Task: estimate the r2SCAN result for Ga substituting for Si (site 7 of 7) in GeSi13 (Cm) (1 in 65).
Answer: unit-cell parameter a 6.687 angstrom, b-axis length 27.05 angstrom, lattice parameter c 3.855 angstrom, ⟨dNN⟩ (dopant site, 4-fold coordination) 2.399 angstrom and per-atom volume change ΔV/V0 0.169 %